Simulation summary

1. cubic MnReV2 (space group No. 225): DFT (r2SCAN) average volume per atom 13.5 Å³ per atom
2. monoclinic CrO7RuSb (space group No. 4): r2SCAN+U+rVV10 enthalpy of formation -1.54 eV/atom
3. Fe9F29 (space group P63/m): r2SCAN+U enthalpy of formation -2.46 eV/atom
4. tetragonal CrPt (space group No. 123): DFT-PBEsol highest magnetic moment on any atom 2.20 Bohr magnetons, magnetization 0.00 T, spin polarization ratio at the Fermi energy (absolute value) 0.00 %, magnetic energy difference ΔE = E_other − EFM (lowest-energy other order) -221 meV per magnetic atom; vs experimental value: CrPt (CuAu (L1_0) type, P4/mmm): ordered moment 2.24 μB (for Cr, 298 K, neutron diffraction)
5. ZnHfMoO6 (space group P-1): the learned potential PET-MAD, at its own relaxed structure and not DFT's volume V after geometry optimisation with a machine-learned force field 11.51 Å³ per atom, ML-potential energy of formation for structures optimised with the same potential -2.491 eV/atom, energy relative to competing phases from a machine-learning potential at its own optimized geometries 104 meV/atom
6. triclinic FIr2O3 (space group No. 2): DFT (r2SCAN) ρ_calc 11.34 g/cm3, energy relative to the most stable decomposition products 66 meV/atom, cohesive energy per atom 4.93 eV/atom, density of states at the Fermi level 0.43 per eV per atom
7. rhombohedral magnesium hexafluorosilicate (space group No. 148): hybrid DFT (HSE06) calculated electronic band gap 10.61 eV
8. Ba2SmMgN3 (space group Pnma): DFT (r2SCAN) enthalpy of formation -0.91 eV/atom
9. monoclinic LuN5WZn3 (space group No. 4): DFT (r2SCAN) average volume per atom 12.9 Å³ per atom
10. orthorhombic BeNiSi (space group No. 64): DFT (r2SCAN) B0 143 GPa
11. orthorhombic Fe3In2MnO9 (space group No. 63): r2SCAN+U+rVV10 magnetization allowing for noncollinear spins 0.21 T, net magnetic moment per magnetic atom with unconstrained spin directions 0.75 Bohr magnetons
12. rhombohedral O18Ru3Sr6TiV (space group No. 146): DFT (r2SCAN) ρ_calc 5.65 g/cm3, cohesive energy per atom 5.61 eV/atom